ordered MoSe0.5Te1.5 (space group P3m1, #156), neutral vacant Te site (Va_Te) (site 3 of 3), 24-atom simulation cell, with respect to the elemental phases / vdW-DF-C09 (remark: doubtful: it includes the strain energy of another functional's geometry) / ΔEf 3.0 eV
SnNiO2Cl2 (space group Pmm2, #25) / LDA / average volume per atom 16 Å³/atom